Computed values

When orthorhombic ZnGa2SiAs2P2 in Fmm2, orthorhombic is calculated with HISS, the theoretical band gap is 2.2 eV.
We ran r²SCAN on Sc3Se2S in Immm (+2% uniaxial strain along [001], other dimensions held) and found that its theoretical band gap is 0.0 eV.